DFT results

With SOGGA, we obtain for IrGaS [Pmn21] a polycrystalline transverse sound velocity of 2.992 km s⁻¹ and a Debye temperature from elastic constants of 394.9 K.
With DFT-HSE06, we obtain for LaYV₂O₈ [I-4m2] a polycrystalline transverse sound velocity of 3.141 km s⁻¹ and a Debye temperature from elastic constants of 433.8 K.
With DFT-PBEsol, we obtain for MnInAl [Pmmm] a polycrystalline transverse sound velocity of 3.102 km s⁻¹ and a Debye temperature from elastic constants of 391.4 K.
With DFT (LDA), we obtain for CuAg₂VTe₄ [P-42m] a polycrystalline transverse sound velocity of 1.445 km s⁻¹ and a Debye temperature from elastic constants of 160.3 K.
Calculations on Au₄S₄I₃Br [P1] with HSE06+D3(BJ) yield a polycrystalline transverse sound velocity of 1.505 km s⁻¹ and a Debye temperature from elastic constants of 168.1 K.
Calculations on Mn₃W₃Si₂ [R32] with MACE-MPA-0 (machine-learned potential) yield a polycrystalline transverse sound velocity of 3.053 km s⁻¹ and a Debye temperature from elastic constants of 429.1 K.
Calculations on Mg₂ZrO₄ [Pbam] with DFT-PBEsol yield a polycrystalline transverse sound velocity of 4.277 km s⁻¹ and a Debye temperature from elastic constants of 629.3 K.
With PET-OMAD-S (machine-learned potential), we obtain for Ba₃MgZn₂Cu₆ [C2/m] a polycrystalline transverse sound velocity of 1.633 km s⁻¹ and a Debye temperature from elastic constants of 193.5 K.
Calculations on Rb₃K₂AgBiSb [R3m] with PET-OMAD-S+D3(BJ) (machine-learned potential) yield a polycrystalline transverse sound velocity of 1.369 km s⁻¹ and a Debye temperature from elastic constants of 138.0 K.
With PET-OMat-S (machine-learned potential), we obtain for Y₃ZnHgIn [I4/mmm] a polycrystalline transverse sound velocity of 1.869 km s⁻¹ and a Debye temperature from elastic constants of 212.3 K.
Calculations on Ga₃AlSbP₃ [Pm] with DFT-PBEsol yield a polycrystalline transverse sound velocity of 3.173 km s⁻¹ and a Debye temperature from elastic constants of 374.3 K.
Calculations on Ba₃SrZn₄O₈ [Pm] with DFT-PBEsol yield a polycrystalline transverse sound velocity of 2.755 km s⁻¹ and a Debye temperature from elastic constants of 373.4 K.
Calculations on Li₂HgSiSe₃Te [Cm] with DFT-PBEsol yield a polycrystalline transverse sound velocity of 1.622 km s⁻¹ and a Debye temperature from elastic constants of 185.5 K.
Calculations on In₄AlP₅ [R3m] with DFT-PBEsol yield a polycrystalline transverse sound velocity of 2.799 km s⁻¹ and a Debye temperature from elastic constants of 320.7 K.
Calculations on MgAl₂GeN₄ [Pm] with DFT-PBEsol yield a polycrystalline transverse sound velocity of 5.038 km s⁻¹ and a Debye temperature from elastic constants of 747.4 K.
With DFT (LDA), we obtain for Ni₄Al₃Ge [Im-3m] a polycrystalline transverse sound velocity of 3.160 km s⁻¹ and a Debye temperature from elastic constants of 467.8 K.
Calculations on ZnSnSbP [Cc] with PET-OMAD-S (machine-learned potential) yield a polycrystalline transverse sound velocity of 2.256 km s⁻¹ and a Debye temperature from elastic constants of 252.5 K.
Calculations on ZnCdHg₂SeS₂Te [Pm] with PET-OMat-S (machine-learned potential) yield a polycrystalline transverse sound velocity of 1.586 km s⁻¹ and a Debye temperature from elastic constants of 174.3 K.
Calculations on CoPtB2 [Amm2] with DFT-PBEsol yield a polycrystalline transverse sound velocity of 2.592 km s⁻¹ and a Debye temperature from elastic constants of 416.7 K.
Calculations on Ba₂SrMg₂As₄ [C2/m] with PET-OMat-S (machine-learned potential) yield a polycrystalline transverse sound velocity of 2.291 km s⁻¹ and a Debye temperature from elastic constants of 246.0 K.
Calculations on MgZn2Cd3Se3Te3 [Cm] with PET-MAD-S 1.6 (machine-learned potential) yield a polycrystalline transverse sound velocity of 1.827 km s⁻¹ and a Debye temperature from elastic constants of 197.5 K.
With DFT-r2SCAN, we obtain for V₃Mn₂Fe [P4/mmm] (remark: doubtful) a polycrystalline transverse sound velocity of 3.654 km s⁻¹ and a Debye temperature from elastic constants of 505.4 K.
Calculations on Pt₉CdIn₂ [P-3m1] with PET-OMAD-S (machine-learned potential) yield a polycrystalline transverse sound velocity of 1.786 km s⁻¹ and a Debye temperature from elastic constants of 238.4 K.
Calculations on Na₂ZnSnSeS₃ [Cm] with DFT-PBEsol yield a polycrystalline transverse sound velocity of 1.478 km s⁻¹ and a Debye temperature from elastic constants of 169.6 K.
With DFT-PBEsol, we obtain for Cd2HgIn3Sb3S3 [Cm] a polycrystalline transverse sound velocity of 1.748 km s⁻¹ and a Debye temperature from elastic constants of 188.0 K.
Calculations on Al4As3Sb [P3m1] with DFT-PBEsol yield a polycrystalline transverse sound velocity of 2.995 km s⁻¹ and a Debye temperature from elastic constants of 342.7 K.
Calculations on BaSr₃Cu₂O₄Se₂ [I4mm] with SevenNet-0 (machine-learned potential) yield a polycrystalline transverse sound velocity of 2.330 km s⁻¹ and a Debye temperature from elastic constants of 290.7 K.
With PET-OMAD-S (machine-learned potential), we obtain for Zn₃AsBrCl₂ [Pm] a polycrystalline transverse sound velocity of 1.836 km s⁻¹ and a Debye temperature from elastic constants of 208.3 K.
With DFT-r2SCAN, we obtain for LiInSSe [I2₁2₁2₁] a polycrystalline transverse sound velocity of 2.051 km s⁻¹ and a Debye temperature from elastic constants of 235.0 K.
Calculations on PbCd₄Te₂Se₃ [Cm] with DFT-PBEsol yield a polycrystalline transverse sound velocity of 1.160 km s⁻¹ and a Debye temperature from elastic constants of 123.3 K.
With PET-OMat-S (machine-learned potential), we obtain for Zn₃CdSSe₂Te [P1] a polycrystalline transverse sound velocity of 2.127 km s⁻¹ and a Debye temperature from elastic constants of 240.2 K.
Calculations on NiAu₅Sn₆ [R-3] with PET-OMat-S (machine-learned potential) yield a polycrystalline transverse sound velocity of 1.234 km s⁻¹ and a Debye temperature from elastic constants of 147.0 K.